First-principles data

compound & case & method & remark & result \\
\hline
shorted FeCAP made of (001)-oriented Pca21 Hf$_{0.5}$Zr$_{0.5}$O$_2$ and W(110) electrodes & 8 cation planes thick, ordered alloy, bcc W strained to fit the film, abrupt single-domain model, polarization counted from cubic fluorite, with V in place of all the outermost cations and 1/2 O added for each outermost cation at its top interface, polarized toward the top interface & RPBE on r2SCAN+rVV10 geometries & not checked against measurements; sensitive to spin & electron barrier shift ΔΦ$_e$ at the upper interface (nonstoichiometric minus stoichiometric) 0.46 eV \\
Mo(110)/w-Al$_{0.67}$Sc$_{0.33}$N(0001)/Mo(110) capacitor in short circuit & 8 cation planes thick, ordered alloy with zigzag chains of the rarer cation, bcc Mo strained to fit the film, single domain, with Si in place of all the outermost cations at its top interface, polarized away from the top interface & TASK on r2SCAN+rVV10 geometries & not checked against measurements; an interface reacted & electron barrier shift ΔΦ$_e$ at the upper interface (nonstoichiometric minus stoichiometric) -0.16 eV \\
shorted FeCAP made of (111)-oriented Pca21 Hf$_{0.5}$Zr$_{0.5}$O$_2$ and Ru(0001) electrodes & 6 cation planes thick, ordered alloy, hcp Ru strained to fit the film, abrupt single-domain model, polarization counted from cubic fluorite, with Sc in place of all the outermost cations and 1/2 O removed for each outermost cation at its top interface, polarized away from the top interface & PBEsol on r2SCAN+rVV10 geometries & not checked against measurements & electron barrier shift ΔΦ$_e$ at the upper interface (nonstoichiometric minus stoichiometric) 0.34 eV \\
a shorted capacitor of wurtzite AlN (0001) between Ru(0001) electrodes & 8 cation planes thick, hcp Ru strained to fit the film, abrupt single-domain model, with 1/3 N added for each outermost cation at its top interface, polarized toward the top interface & TASK on r2SCAN+rVV10 geometries & not checked against measurements; sensitive to the k-mesh in the reference capacitor & electron barrier shift ΔΦ$_e$ at the upper interface (nonstoichiometric minus stoichiometric) -0.24 eV \\
polar o-phase (Pca21) Hf$_{0.5}$Zr$_{0.5}$O$_2$(001) with RuAl(110) top and bottom contacts shorted together & film 8 cation planes thick, ordered alloy, RuAl (CsCl type) coherently strained to the film, abrupt single-domain model, polarization relative to cubic fluorite, top interface with 1/2 F added per outermost cation, polarized away from the top interface & r2SCAN+rVV10 & not checked against measurements & electron barrier shift ΔΦ$_e$ at the upper interface (nonstoichiometric minus stoichiometric) -0.11 eV \\
hexagonal wurtzite Al$_{0.67}$Sc$_{0.33}$N(0001) slab between the Ti-terminated (111) surfaces of two TiN electrodes shorted together & 8 cation planes thick, ordered alloy with zigzag chains of the rarer cation, rock-salt TiN strained to fit the film, abrupt single-domain model, with Al in place of all the outermost cations at its top interface, polarized toward the top interface & PBEsol on r2SCAN+rVV10 geometries & not checked against measurements; the electrode is strained by up to 5.6% & electron barrier shift ΔΦ$_e$ at the upper interface (nonstoichiometric minus stoichiometric) -0.12 eV \\
polar Pca2_1 Hf$_{0.5}$Zr$_{0.5}$O$_2$(001) slab between the Ti faces of two TiN(111) electrodes shorted together & 8 cation planes thick, ordered alloy, rock-salt TiN strained to fit the film, abrupt single-domain model, polarization counted from cubic fluorite, with 1 O removed for each outermost cation at its top interface, polarized toward the top interface & RPBE on r2SCAN+rVV10 geometries & not checked against measurements; a band edge is near the Fermi level in r2SCAN+rVV10, so carriers may spill into the film; electrons in the film probably pin an interface's barrier; the reference film became distorted at an interface & electron barrier shift ΔΦ$_e$ at the upper interface (nonstoichiometric minus stoichiometric) -0.22 eV \\
shorted FeCAP made of (001)-oriented Pca21 HfO$_2$ and Mo(110) electrodes & 8 cation planes thick, bcc Mo strained to fit the film, abrupt single-domain model, polarization counted from cubic fluorite, with 1 O added for each outermost cation at its top interface, polarized toward the top interface & PBEsol on r2SCAN+rVV10 geometries & not checked against measurements & electron barrier shift ΔΦ$_e$ at the upper interface (nonstoichiometric minus stoichiometric) -0.45 eV \\
Pt(111)/w-AlN(0001)/Pt(111) capacitor in short circuit & 8 cation planes thick, fcc Pt strained to fit the film, abrupt single-domain model, with 1/3 H added for each outermost cation at its top interface, polarized toward the top interface & RPBE on r2SCAN+rVV10 geometries & not checked against measurements; an electrode reconstructed; an electrode reconstructed in the reference capacitor & electron barrier shift ΔΦ$_e$ at the upper interface (nonstoichiometric minus stoichiometric) -0.08 eV \\
polar Pca2_1 Hf$_{0.5}$Zr$_{0.5}$O$_2$(001) slab between the O faces of two RuO$_2$(100) electrodes shorted together & 8 cation planes thick, ordered alloy, rutile RuO2 strained to fit the film, abrupt single-domain model, polarization counted from cubic fluorite, with 1/2 O added for each outermost cation at its top interface, polarized away from the top interface & r2SCAN+rVV10 & not checked against measurements; sensitive to spin; the film became distorted at an interface; sensitive to spin in the reference capacitor; the reference film became distorted at an interface & electron barrier shift ΔΦ$_e$ at the upper interface (nonstoichiometric minus stoichiometric) 0.39 eV \\
shorted FeCAP made of (111)-oriented Pca21 ZrO$_2$ and Ru(0001) electrodes & 6 cation planes thick, hcp Ru strained to fit the film, abrupt single-domain model, polarization counted from cubic fluorite, with 1 O removed for each outermost cation at its top interface, polarized toward the top interface & TASK on r2SCAN+rVV10 geometries & not checked against measurements & electron barrier shift ΔΦ$_e$ at the upper interface (nonstoichiometric minus stoichiometric) -0.81 eV \\
shorted Hf$_{0.5}$Zr$_{0.5}$O$_2$-based FeCAP (Pca21 phase, (111) orientation) with Pt(111) electrodes & 6 cation planes thick, ordered alloy, fcc Pt strained to fit the film, abrupt single-domain model, polarization counted from cubic fluorite, with Si in place of all the outermost cations at its top interface, polarized away from the top interface & TASK on r2SCAN+rVV10 geometries & not checked against measurements; an electrode reconstructed; rough, as the potential in the film isn't linear; the film became distorted at an interface; an electrode reconstructed in the reference capacitor & electron barrier shift ΔΦ$_e$ at the upper interface (nonstoichiometric minus stoichiometric) 1.27 eV \\
metal-ferroelectric-metal stack of (001)-oriented P4mm BaTiO$_3$ and Pt(001) electrodes at zero bias & 17 cation planes thick, ending in TiO2, fcc Pt strained to fit the film, abrupt single-domain model, with Sn in place of all the outermost cations at its top interface, polarized toward the top interface, reached by spontaneous reversal from the opposite polarity & PBEsol on r2SCAN+rVV10 geometries & not checked against measurements; carriers spilled into the film in r2SCAN+rVV10, so barriers and fields reflect a pinned band edge, not the interface in the reference capacitor & shift of the top interface's electron barrier from the stoichiometric interface's (with the stoichiometric capacitor polarized the opposite way) 1.07 eV \\
polar Pca2_1 Hf$_{0.5}$Zr$_{0.5}$O$_2$(001) slab between the O faces of two IrO$_2$(100) electrodes shorted together & 8 cation planes thick, ordered alloy, rutile IrO2 strained to fit the film, abrupt single-domain model, polarization counted from cubic fluorite, with 1/2 N added for each outermost cation at its top interface, polarized toward the top interface & PBEsol on r2SCAN+rVV10 geometries & not checked against measurements; the reference film became distorted at an interface & electron barrier shift ΔΦ$_e$ at the upper interface (nonstoichiometric minus stoichiometric) 0.88 eV \\
shorted FeCAP made of (001)-oriented Pca21 HfO$_2$ and W(110) electrodes & 8 cation planes thick, bcc W strained to fit the film, abrupt single-domain model, polarization counted from cubic fluorite, with 1/2 O added for each outermost cation at its top interface, polarized away from the top interface & TASK on r2SCAN+rVV10 geometries & not checked against measurements & electron barrier shift ΔΦ$_e$ at the upper interface (nonstoichiometric minus stoichiometric) 0.19 eV \\
polar Pca2_1 ZrO$_2$(001) slab between the Ti faces of two TiN(111) electrodes shorted together & 8 cation planes thick, rock-salt TiN strained to fit the film, abrupt single-domain model, polarization counted from cubic fluorite, with 1/2 O added for each outermost cation at its top interface, polarized away from the top interface & LDA on r2SCAN+rVV10 geometries & not checked against measurements; a band edge is near the Fermi level in r2SCAN+rVV10, so carriers may spill into the film; electrons in the film probably pin an interface's barrier; a band edge is near the Fermi level in r2SCAN+rVV10, so carriers may spill into the film in the reference capacitor; electrons in the film probably pin an interface's barrier in the reference capacitor & electron barrier shift ΔΦ$_e$ at the upper interface (nonstoichiometric minus stoichiometric) -0.21 eV \\
a shorted capacitor of polar (Pca21) Hf0.5Zr0.5O2 (001) between Ta-ended TaN(111) electrodes & 8 cation planes thick, ordered alloy, rock-salt TaN strained to fit the film, abrupt single-domain model, polarization counted from cubic fluorite, with 1/2 O added for each outermost cation at its top interface, polarized toward the top interface & r2SCAN+rVV10 & not checked against measurements; an electrode reconstructed; an electrode reconstructed in the reference capacitor & electron barrier shift ΔΦ$_e$ at the upper interface (nonstoichiometric minus stoichiometric) -0.76 eV \\